Calculated properties

crystal	system	method	remark	result
amorphous SiBCN network in which 8% of the atoms are hydrogen (simulation cell Si28B24N54C8H10)	reaction Si-N + H2O → Si-OH + H-N of one molecule with one Si-N bond, at one 1.74 Å bond picked as typical, with the attacked Si bonded to 4 N, and the leaving N to 1 B and 2 Si at angles of 116° and 121° to the bond, at the transition state	r2SCAN+rVV10	the glass is a bond-switching model; other bonds change too; the attacked bond doesn't fully break	net Bader charge of the silicon atom under attack 3.13 e; q_Bader(leaving N) -2.16 e; Bader charge on the O atom of the molecule -1.37 e; AIM charge on the hydrogen atom being transferred 0.54 e
an isolated pair of neutral Ba atoms	lowest electronic state found, head-on collision, by centre-of-mass energy	scalar-relativistic r2SCAN	not checked against measurements	distance of closest approach at 1 eV 2.604 angstrom; distance of closest approach at 3 eV 2.375 angstrom; distance of closest approach at 10 eV 2.066 angstrom; distance of closest approach at 30 eV 1.743 angstrom; distance of closest approach at 100 eV 1.376 angstrom; distance of closest approach at 300 eV 1.042 angstrom